| crystal | symmetry | case | method | remark | result |
|---|---|---|---|---|---|
| ScTaO4 | #115 | - | MACE-MPA-0 (machine-learned potential) | without LO-TO splitting | maximum zone-center phonon frequency (no LO-TO splitting) 647 cm⁻¹ |
| LaZnSbS | P4/nmm | -1.5% biaxial strain in the (100) plane | PBE | - | cell volume per atom 25 A^3/atom |
| ScGaAl2N4 | #111 | (001) plane strained biaxially by +0.8% | PBEsol | - | E_strain 0.851 meV per atom; ⟨σ_∥⟩ (tension positive) 1.513 GPa |
| Pt2Ni2Ga3Al3 | #6 | - | r²SCAN | - | density of states N(E) averaged over approximately E_F ± 0.2 eV 0.208 states/eV per atom |
| Ba2MnReSb4 | #119 | - | SevenNet-0 (machine-learned potential) | - | E_f -0.4 eV atom⁻¹ |
| In4GaAlN6 | #156 | - | PBEsol | - | K_0 150 GPa |
| In6P2As3Sb | Cm | - | PET-OMAD-S (machine-learned potential) | - | E_f -0.2 eV atom⁻¹ |
| ordered WS0.75Se1.25 | #156 | (0001) plane strained biaxially by -1% | GFN1-xTB (tight binding) | - | cell volume per atom 18 A^3/atom |
| TaW2 | #139 | - | PBE | - | K_0 266 GPa |
| ordered Si0.5Sn0.5 | #156 | - | MACE-MPA-0 (machine-learned potential) | - | cell volume per atom 27 A^3/atom |
| InCuO | #15 | P = 5 GPa | LDA | doubtful: the average over energy may be far from the value at the Fermi level itself, and can even change the other way | density of states N(E) averaged over approximately E_F ± 0.4 eV 0.200 states/eV per atom |
| SnP3 | #166 | uniaxially strained by +4.5% along [0001] | PBEsol | - | density of states N(E) averaged over approximately E_F ± 0.2 eV 0.229 states/eV per atom; E_strain 3.975 meV per atom; applied uniaxial stress (σ > 0 for tension) 1.469 GPa |